First-principles data

Crystal, Symmetry, Method, Remark, Enthalpy of mixing ΔH_mix from the P4/mmm end members NiPt and AlPt [meV/atom]
AlNi3Pt4, I4/mmm, r2SCAN, doubtful: the cell and its end members may not have kept one structure, -69.52